{"formula": "hexagonal potassium barium antimonide KBaSb", "sg": "No. 189", "xc": "AM05", "volume [Å³ per atom]": 40.1}
{"formula": "tetragonal silver indium sulfide", "case": "-1.5% uniaxial strain along [110]", "xc": "MN12-SX", "computed smallest direct gap [eV]": 1.243, "measured": "unstrained AgInS2 (chalcopyrite, I-42d): band gap 1.91 eV (300 K, direct, photoconductivity)"}
{"formula": "rhombohedral Cl3 Ge1", "sg": "No. 148", "xc": "mTASK", "computed band gap [eV]": 5.06}
{"formula": "trigonal potassium cadmium chromium bromide KCdCrBr6", "sg": "No. 149", "case": "+0.5% biaxial strain in the (0001) plane", "xc": "HSE06", "largest spin moment on one atom [μB]": 3.059, "energy relative to the unstrained cell [meV/atom]": 0.211, "mean in-plane stress, positive in tension [GPa]": 0.197}